Simulation summary

Compound & System & Method & Remark & Result \\
\hline
the reaction HCN* → CH* + N* on Al/Sc-terminated Al3Sc(111) & - & harmonic transition-state theory on r²SCAN+rVV10//rev-vdW-DF2 & the same calculation in rev-vdW-DF2 missed its lab check on barriers & log10 k$_f$(200 °C) in s⁻¹ 7.1; log10 k$_f$(300 °C) in s⁻¹ 8.2; log10 k$_f$(400 °C) in s⁻¹ 9.0; 300 °C reverse rate constant per site at unit coverages, log10(k/s⁻¹) 2.9; common logarithm of the reaction probability per molecule striking the surface from the gas at 300 °C 0.0 \\
gas-phase dissociation BH(NMe2) → BH + NMe2 & - & r²SCAN-D4//ωB97X-D3(BJ) & not checked against measurements & dissociation energy at 0 K 4.95 eV \\
bare Ru(0001) versus AlN(0001), with NH2 on three in four of the top Al atoms and NH3 on the rest & initial uptake of tricarbonyl(1,3-cyclohexadiene)ruthenium with no inhibitor, precursor at 10 Pa & transition-state theory on r²SCAN+rVV10 (no better than guessing on published processes) & this method missed its lab check on sticking probabilities; first steps on ideal surfaces, not a film's selectivity; this approach missed its lab check on selectivity; uptake on Ru(0001) may be too high & log10 of the relative uptake rate on Ru(0001) versus AlN at 150 °C 23.0; log10 of the relative uptake rate on Ru(0001) versus AlN at 250 °C 19.4; log10 of the relative uptake rate on Ru(0001) versus AlN at 350 °C 17.0 \\
gaseous GaCl(OiPr) & name: chloro(isopropoxo)gallium & binary-encounter-Bethe (BEB) theory on Hartree-Fock orbitals with an ωB97M-V threshold & not checked against measurements & maximum total ionisation cross section by electron impact 14.9 Å²; incident electron energy at maximum ionization cross section 78 eV \\
amorphous Al$_2$O$_3$ with 7.2×10¹⁴ OH/cm² & reaction Si(nPr)Cl3 → Si(nPr)Cl2* + Cl* (Si(nPr)Cl3 = trichloro(propyl)silane), supercell area of 1.11 nm² & rev-vdW-DF2//r²SCAN+rVV10 & not checked against measurements; one patch of a glass that a learned potential made; the slab has a lower form & reaction energy with the products still adsorbed, referenced to the separated reactants -0.25 eV \\
SiH$_2$CH$_3$(ads) on Co(0001) & - & rev-vdW-DF2 & - & nearest surface Co distance from adsorbate Si 2.23 angstrom; nearest surface Co distance from adsorbate H 1.56 angstrom; d(C–H) in the adsorbate 1.10 angstrom; d(C–Si) in the adsorbate 1.87 angstrom; d$_{max}$(Si-H) within the adsorbate 1.81 angstrom \\
isolated neutral F–Cr atom pair & vs. E$_{cm}$, classical scattering on the repulsive part of V(r), lowest state found & scalar-relativistic MP2 & not checked against measurements; less sure, as one determinant describes the pair poorly & diffusion cross section at 3000 eV 0.266 Å² \\
α-cristobalite SiO2(101) with 4.9 F per nm² & etch step (*O)3SiF + HF(g) + NH3(g) → (*O)2SiF2 + *OH + NH3(g) (HF breaking the Si-O back bond, with NH3 as the proton's relay), 1.63 nm² cell & r²SCAN+rVV10 & - & position of the slab's highest filled level prior to reaction, with the vacuum level set to zero -9.39 eV; energy of the lowest unoccupied state of the initial slab, referenced to vacuum -2.32 eV; top of the slab's occupied states relative to vacuum at the end of the step, with any evolved gas removed -9.27 eV; slab LUMO energy vs. vacuum after reaction, with any gas-phase product removed -2.27 eV \\